Calculated properties

Q: What does r2SCAN with HSE06 band edges give for BeZn on amorphous ZrO₂ (remark: a learned potential made the glass; doubtful)?
A: The hole barrier is 4.176 eV.

Q: What does r2SCAN with hybrid band edges give for amorphous B2Ti2O7 on 4H-SiC (remark: a learned potential made the glass)?
A: The hole barrier is 2.476 eV.

Task: estimate the r2SCAN with hybrid band edges result for the amorphous Tb₂O₃/Si(100) interface (remark: a learned potential made the glass; this method failed its lab check; 4f levels left out).
Answer: hole barrier 2.46 eV and photoemission threshold 2.90 eV

Q: What does r2SCAN with HSE06 band edges give for largely disordered IrLu on amorphous Al₂O₃, interfacial oxygen 2 nm⁻² (remark: a learned potential made the glass; doubtful)?
A: The hole barrier is 4.666 eV.

Q: What does r2SCAN with HSE06 band edges give for crystalline Ag₃Pt on amorphous HfSiO₄, interfacial oxygen 2 nm⁻² (remark: a learned potential made the glass; doubtful)?
A: The hole barrier is 2.951 eV.

Task: estimate the r2SCAN with HSE06 band edges result for Ni3Co on amorphous SiO2 (remark: a learned potential made the glass; doubtful).
Answer: hole barrier 4.836 eV

Q: What does r2SCAN with HSE06 band edges give for Ir₃Lu on amorphous HfO₂ (remark: a learned potential made the glass; doubtful)?
A: The hole barrier is 3.663 eV.

Q: What does r2SCAN with HSE06 band edges give for Ru on amorphous HfO₂ (remark: a learned potential made the glass; doubtful)?
A: The hole barrier is 3.402 eV.

Task: estimate the r2SCAN with hybrid band edges result for the amorphous Hf₀.₇Sn₀.₃O₂/4H-SiC interface (remark: a learned potential made the glass).
Answer: hole barrier 1.957 eV

Task: estimate the r2SCAN with HSE06 band edges result for crystalline Pt3Nb on amorphous ZrO2 with 7 O/nm² between them (remark: a learned potential made the glass; doubtful).
Answer: hole barrier 2.632 eV

Task: estimate the r2SCAN+rVV10 with HSE06 band edges result for a rhombohedral Bi(0001)/cubic PbSe(111) stack (remark: this method failed a lab check: a barrier's change between two metals on one substrate).
Answer: hole barrier 0.25 eV

Task: estimate the r2SCAN with HSE06 band edges result for Y on amorphous HfSiO₄ (remark: a learned potential made the glass; doubtful).
Answer: hole barrier 5.107 eV

Task: estimate the r2SCAN with HSE06 band edges result for crystalline Pd on amorphous ZrO₂, interfacial oxygen 4.5 nm⁻² (remark: a learned potential made the glass; doubtful).
Answer: hole barrier 1.957 eV

Task: estimate the r2SCAN with HSE06 band edges result for Bi₃Hf on amorphous SiO₂ (remark: a learned potential made the glass; doubtful).
Answer: hole barrier 5.098 eV

Q: What does r2SCAN with HSE06 band edges give for W₃Tc on amorphous Al₂O₃ (remark: a learned potential made the glass; doubtful)?
A: The hole barrier is 4.322 eV.

Q: What does r2SCAN with HSE06 band edges give for Nb₃Co on amorphous ZrO₂ (remark: a learned potential made the glass; doubtful)?
A: The hole barrier is 4.001 eV.

Q: What does r2SCAN with HSE06 band edges give for largely disordered Ru₃Ba on amorphous HfO₂, interfacial oxygen 4.5 nm⁻² (remark: a learned potential made the glass; doubtful)?
A: The hole barrier is 4.36 eV.

Q: What does r2SCAN+rVV10 with HSE06 band edges give for Bi₂Se₃ monolayer in contact with ZrSiTe (remark: this method failed a lab check: a barrier's change between two contacts, against spectra)?
A: The hole barrier is 1.304 eV.

Task: estimate the r2SCAN with HSE06 band edges result for Co₃Tl on amorphous ZrO₂ (remark: a learned potential made the glass; doubtful).
Answer: hole barrier 3.741 eV

Q: What does r2SCAN with HSE06 band edges give for crystalline Ti3Hf on amorphous Al2O3 with 7 O/nm² between them (remark: a learned potential made the glass; doubtful)?
A: The hole barrier is 4.931 eV.

Q: What does r2SCAN with HSE06 band edges give for crystalline Ni₃Ta on amorphous HfO₂, interfacial oxygen 4.5 nm⁻² (remark: a learned potential made the glass; doubtful)?
A: The hole barrier is 3.629 eV.

Task: estimate the r2SCAN with HSE06 band edges result for largely disordered La on amorphous HfSiO₄, interfacial oxygen 2 nm⁻² (remark: a learned potential made the glass; doubtful).
Answer: hole barrier 5.204 eV

Task: estimate the r2SCAN with HSE06 band edges result for Pb₃Pd on amorphous HfO₂ (remark: a learned potential made the glass; doubtful).
Answer: hole barrier 3.637 eV

Q: What does r2SCAN with HSE06 band edges give for crystalline IrZn on amorphous ZrO2 with 4.5 O/nm² between them (remark: a learned potential made the glass; doubtful)?
A: The hole barrier is 2.822 eV.